First-principles data

Calculations on a Ga atom (bonded to 4 O; 3.95 Å from the defect) at an O vacancy holding two H (charge +2; as one H on metal and a hydroxyl; the missing O was bonded to 2 In and 1 Ga; nearest metals Ga at 1.9 Å, In at 2.0 Å, In at 2.3 Å, Ga at 3.3 Å and Zn at 3.6 Å) in amorphous phase of InGaZnO₄ (3 K/ps quench) with HSE06 on r2SCAN geometries (remark: such values missed their lab check; a learned potential made the glass) yield a ⁷¹Ga C_Q of -14.0 MHz.

Calculations on a Ga atom (neighbours O at 1.76, 1.85 and 1.90 Å; H at 1.56 Å; nearest metal Ga at 3.09 Å; 1.56 Å from the defect) at an O vacancy holding one H (charge +1; as H on metal; the missing O was bonded to 4 Ga; nearest metals Ga at 1.8 Å, Ga at 2.1 Å, Ga at 2.2 Å, Ga at 2.3 Å and Ga at 3.4 Å) in am-Ga₂O₃ with r2SCAN (remark: such values missed their lab check; a learned potential made the glass) yield a ⁷¹Ga C_Q of -27.2 MHz and an electric-field-gradient (EFG) asymmetry η of 0.35.

Calculations on a Ga atom (bonded to 4 O; 3.85 Å from the defect) at an O vacancy holding two H (charge 0; as two H on metals; the missing O was bonded to 1 Ga and 3 Zn; nearest metals Zn at 1.6 Å, Ga at 1.9 Å, Zn at 1.9 Å, Zn at 3.0 Å and Zn at 3.2 Å) in amorphous oxide of Ga and Zn in the atomic ratio 1:2 with r2SCAN (remark: such values missed their lab check; a learned potential made the glass) yield a ⁷¹Ga C_Q of 12.7 MHz and an electric-field-gradient (EFG) asymmetry η of 0.36.

With HSE06 on r2SCAN geometries, we obtain for a Ga atom (with a share of the trapped electrons; neighbours O at 1.85, 1.98, 2.03 and 2.05 Å; nearest metal Ga at 2.55 Å; 2.21 Å from the defect) at an O vacancy holding one H (charge -1; as H on metal; the missing O was bonded to 3 Ga; nearest metals Ga at 2.1 Å, Ga at 2.2 Å, Ga at 2.3 Å, Ga at 3.1 Å and Ga at 3.7 Å) in amorphous oxide of In and Ga in the atomic ratio 1:5 (remark: such values missed their lab check; a learned potential made the glass; metals trap two of the electrons, and in HSE06 such forms are almost never as stable as charge +1; includes a lasting rearrangement of the glass) a ⁷¹Ga C_Q of -24.8 MHz and an electric-field-gradient (EFG) asymmetry η of 0.45.

With r2SCAN with semicore states, we obtain for a Ga atom (bonded to 5 O at 1.85 to 2.04 Å) in amorphous In-Ga-Zn oxide (In:Ga:Zn = 1:4:1) (defect-free, quenched sample 1) (remark: such values missed their lab check; a learned potential made the glass) a ⁷¹Ga C_Q of -21.6 MHz.

With LAK on r2SCAN geometries, we obtain for a Ga atom (bonded to 4 O and 1 H; to 4 O without the defect; 1.98 Å from the defect) at an O vacancy holding one H (charge +1; as H on metal; the missing O was bonded to 3 Ga; nearest metals Ga at 1.8 Å, Ga at 2.2 Å, Ga at 2.4 Å, Ga at 3.3 Å and Ga at 3.5 Å) in amorphous oxide of Ga and Zn in the atomic ratio 5:1 (remark: such values missed their lab check; a learned potential made the glass) a ⁷¹Ga C_Q of -25.5 MHz.

With r2SCAN with semicore states, we obtain for a Ga atom (bonded to 4 O at 1.84 to 1.93 Å) in amorphous 2:2:1 indium-gallium-zinc oxide (defect-free, quenched sample 6) (remark: such values missed their lab check; a learned potential made the glass) a ⁷¹Ga C_Q of 13.2 MHz.

With LAK on r2SCAN geometries, we obtain for a Ga atom (bonded to 4 O; 2.52 Å from the defect) at an O vacancy (charge +2; the missing O was bonded to 1 In and 2 Ga; nearest metals In at 2.1 Å, Ga at 2.3 Å, Ga at 2.5 Å, Ga at 2.6 Å and Ga at 3.5 Å) in amorphous In-Ga-Zn oxide (In:Ga:Zn = 2:3:1) (remark: such values missed their lab check; a learned potential made the glass) a ⁷¹Ga C_Q of 26.2 MHz.

Calculations on a Ga atom (bonded to 4 O at 1.79 to 1.90 Å) in amorphous 1:1:4 indium-gallium-zinc oxide (defect-free, quenched sample 4) with LAK on r2SCAN geometries (remark: such values missed their lab check; a learned potential made the glass; the sign means little, as η is near 1) yield a ⁷¹Ga C_Q of 14.4 MHz.

With r2SCAN, we obtain for a Ga atom (bonded to 5 O; 3.74 Å from the defect) at an O vacancy holding one H (charge -1; as H on metal; the missing O was bonded to 3 In and 1 Zn; nearest metals In at 2.2 Å, In at 2.2 Å, Zn at 2.3 Å, In at 2.3 Å and Ga at 3.2 Å) in amorphous 4:2:3 indium-gallium-zinc oxide (remark: such values missed their lab check; a learned potential made the glass; it may ionize in a larger cell; metals trap two of the electrons, and in HSE06 such forms are almost never as stable as charge +1) a ⁷¹Ga C_Q of -7.9 MHz and an electric-field-gradient (EFG) asymmetry η of 0.64.

Calculations on a Ga atom (neighbours O at 1.89, 1.92, 1.99 and 2.08 Å; H at 1.58 Å; nearest metal Zn at 2.88 Å; 1.58 Å from the defect) at an O vacancy holding two H (charge 0; as two H on metals; the missing O was bonded to 2 Ga and 1 Zn; nearest metals Ga at 1.9 Å, Zn at 1.9 Å, Ga at 2.2 Å, Ga at 2.8 Å and In at 3.6 Å) in amorphous 2:1:1 indium-gallium-zinc oxide with LAK on r2SCAN geometries (remark: such values missed their lab check; a learned potential made the glass; includes a lasting rearrangement of the glass; the sign means little, as η is near 1) yield a ⁷¹Ga C_Q of -22.2 MHz and an electric-field-gradient (EFG) asymmetry η of 0.98.

Calculations on a Ga atom (bonded to 5 O at 1.80 to 2.21 Å) in amorphous oxide of In and Ga in the atomic ratio 1:1 (defect-free, quenched sample 4) with HSE06 on r2SCAN geometries (remark: such values missed their lab check; a learned potential made the glass) yield a ⁷¹Ga C_Q of 27.7 MHz.

With r2SCAN, we obtain for a Ga atom (bonded to 4 O; 2.43 Å from the defect) at interstitial H (charge -1; as H on metal; nearest metals Zn at 1.6 Å, In at 2.1 Å, Ga at 2.4 Å, Ga at 3.1 Å and Ga at 3.2 Å) in amorphous 1:3:2 indium-gallium-zinc oxide (remark: such values missed their lab check; a learned potential made the glass; usually not the lowest form at this charge; includes a lasting rearrangement of the glass) a ⁷¹Ga C_Q of -11.3 MHz and an electric-field-gradient (EFG) asymmetry η of 0.18.

With r2SCAN with semicore states, we obtain for a Ga atom (bonded to 4 O at 1.81 to 1.89 Å) in amorphous oxide of Ga and Zn in the atomic ratio 2:1 (defect-free, quenched sample 2) (remark: such values missed their lab check; a learned potential made the glass) a ⁷¹Ga C_Q of 17.4 MHz.

Calculations on a Ga atom (bonded to 4 O at 1.81 to 1.91 Å) in amorphous 3:2:1 indium-gallium-zinc oxide (defect-free, quenched sample 1) with r2SCAN with semicore states (remark: such values missed their lab check; a learned potential made the glass) yield a ⁷¹Ga C_Q of 20.1 MHz.

Calculations on a Ga atom (bonded to 4 O at 1.81 to 1.89 Å) (the 2nd highest in coupling of 3 such) in amorphous In-Ga-Zn oxide (In:Ga:Zn = 1:2:1) (defect-free, quenched sample 4) with r2SCAN with semicore states (remark: such values missed their lab check; a learned potential made the glass) yield a ⁷¹Ga C_Q of -13.9 MHz.